First-principles data

## TiSTe (space group P3m1), +1.2% biaxial strain in the (0001) plane
DFT-r2SCAN results
calculated electronic band gap: 0.00 eV

## C2H18CdN2O12S2 (space group P-1), at 1.5 GPa
B3LYP+SOC results
calculated electronic band gap: 6.87 eV

## GaB4AsSb4 (space group Cm), -3.6% biaxial strain in the (001) plane
DFT-r2SCAN results
near-Fermi-level density of states (DOS, window half-width ≈ 0.2 eV): 0.084 states/eV per atom
mean in-plane normal stress in the tension-positive convention: -7.571 GPa

## SiC (space group I-4)
DFT-r2SCAN results
single-crystal elastic constant C33: 395.4 GPa
single-crystal elastic constant C44: 198.9 GPa
VRH Poisson's ratio: 0.175
Vickers hardness (empirical model): 24.84 GPa
polycrystalline P-wave velocity: 11.62 km/s
polycrystalline shear wave velocity: 7.298 km/s
experiment: SiC (phase not stated): Poisson's ratio = 0.16 (ceramic, hot pressed), Vickers hardness = 2600 kgf/mm², longitudinal speed of sound = 11.4 km/s (ceramic, sintered, high density plate, ultrasound), transverse speed of sound = 7.6 km/s (macroscopically isotropic)

## cesium manganese osmium oxide CsMnOsO6 (space group P312)
WC results
near-Fermi-level density of states (DOS, window half-width ≈ 0.4 eV): 0.330 states/eV per atom
spin polarisation of the electronic states near the Fermi level: 4.48 %
largest single-site spin moment (m_max): 2.513 μB

## SnGe3Se4 (space group R-3m)
DFT-r2SCAN results
E_f: -0.20 eV/atom

## Ti4CoCu intermetallic (space group P4/mmm), +1% biaxial strain in the (110) plane
SCAN+rVV10 results
net magnetic moment μ: 0.13 Bohr magnetons per atom

## TaTi3V6W2 (space group R3m)
SevenNet-l3i5 (machine-learned potential) results
cell volume per atom: 15.6 Å³/atom

## Ge2SnTe4 (space group C2/m), -0.8% biaxial strain in the (001) plane
DFT-r2SCAN results
maximum first-shell bond length around tellurium: 3.104 angstrom
lattice strain perpendicular to the (001) planes: 0.795 %

## Cs3SO4H (space group P-43m), +2% uniaxial strain along [111]
DFT-PBEsol results
cell volume per atom: 23.3 Å³/atom

## Mg2Hg6S5Se3 (space group P3m1), +2.4% biaxial strain in the (11-20) plane
DFT-HSE06 results
calculated minimum direct energy gap: 0.242 eV

## silver indium nickel fluoride Ag2InNiF8 (space group P2/m)
PBEsol+DMFT results
largest local d moment surviving at long times in the paramagnet: 1.890 μB
largest instantaneous d-shell magnetic moment: 1.919 μB

## Pb2ZrO2Se2 (space group I4/mmm), +1% uniaxial strain along [110]
r²SCAN+SOC results
m_e*: 0.34 m_0

## lanthanum tin germanide La2Sn2Ge (space group Cmcm)
LAK results
remark: doubtful: it includes the strain energy of another functional's geometry
E_f: -0.61 eV/atom

## monoclinic As2Te3, +4.5% shear strain between [001] and [010]
rev-vdW-DF2 results
E_strain: 7.178 meV/atom
shear stress σ_s: 1.771 GPa

## VMo2 intermetallic (space group P2_1/m)
DFT-r2SCAN results
length of lattice vector a: 2.712 angstrom
b-axis lattice constant: 4.376 angstrom
cell length c: 7.517 angstrom
theoretical density: 9.041 g/cm³
average nearest-neighbor distance: 2.604 angstrom
cell angle beta (conventional cell): 90.42 degrees

## IrNiCu3Al5 intermetallic (space group P4mm)
RPA@PBEsol results
remark: doubtful: it includes the strain energy of another functional's geometry
E_f: -0.44 eV/atom

## PbSrPBr (space group R3m), +0.5% uniaxial strain along [1-100]
DFT-r2SCAN results
hole conductivity effective mass (directional harmonic mean): 0.835 m_0

## C6H12O6Re2S2 (space group P-1), at 8 GPa
TASK results
m_e*: 2.31 m_0

## Mg2Cd5Te7 (space group R3m)
DFT-r2SCAN results
m_e*: 0.12 m_0

## calcium lanthanum niobium oxide Ca2LaNbO6 (space group C2/m)
DFT-PBEsol results
E_f: -3.07 eV/atom

## strontium scandium oxide Sr3Sc2O6 (space group I4/mmm), +6.75% shear strain between [100] and [001]
DFT-r2SCAN results
m_e*: 1.32 m_0

## Lu6O6SeS2 (space group P-31m)
r²SCAN50 results
calculated minimum direct energy gap: 6.394 eV

## In6NSb5 (space group Pmm2)
PET-OMAD-S (machine-learned potential) results
E_f: 0.05 eV/atom